{"compound": "orthorhombic MgSiN2", "space_group": "Pna21", "system": "(100) surface, 13.3 Å film", "method": "DFT-PBE", "VBM depth below vacuum [eV]": 4.78}
{"compound": "NbSeBr", "space_group": "F4̄3m", "system": "(001) facet, 10.3 Å film", "method": "DFT-PBE", "VBM depth below vacuum [eV]": 4.68}
{"compound": "C", "system": "P substituting for C in a sheet, 1 in 32", "method": "DFT-r2SCAN", "VBM depth below vacuum [eV]": 4.64}
{"compound": "anti-K2NiF4-type Ca₄P₂O", "system": "(100) facet, 9.0 Å film", "method": "DFT-r2SCAN", "VBM depth below vacuum [eV]": 3.02}
{"compound": "M'-YTaO4", "space_group": "P2/c", "system": "(010) surface, 16.6 Å film", "method": "DFT (LDA)", "VBM depth below vacuum [eV]": 7.87}
{"compound": "hafnium(IV) silicate", "space_group": "Cmmm", "system": "(010) facet, 6.5 Å film", "method": "DFT (LDA)", "VBM depth below vacuum [eV]": 7.62}
{"compound": "Sn₂SiGe₃", "space_group": "P3m1", "system": "(112̄0) facet, 6.3 Å film, hydrogen-capped", "method": "DFT-PBEsol", "VBM depth below vacuum [eV]": 4.66}
{"compound": "AlGaAsSb", "space_group": "R3m", "system": "(112̄0) facet, 6.4 Å film", "method": "AM05", "VBM depth below vacuum [eV]": 4.80}
{"compound": "ordered Mg₀.₅Zn₀.₅O", "system": "(001) film, about 11 Å thick", "method": "WC", "VBM depth below vacuum [eV]": 4.53}
{"compound": "KAg2AsO4", "space_group": "I-42m", "system": "(100) surface, 14.7 Å film", "method": "DFT-PBEsol", "VBM depth below vacuum [eV]": 5.17}
{"compound": "CuZnO2", "system": "(110) film, about 8 Å thick ({110} on the underlying tetragonal axes), with Ge for the outermost Cu", "method": "DFT-PBEsol", "VBM depth below vacuum [eV]": 5.21}
{"compound": "Bi2Sb4Se3Te6", "space_group": "C2/m", "system": "sheet, 1 layer", "method": "HSE06@PBE", "VBM depth below vacuum [eV]": 5.22}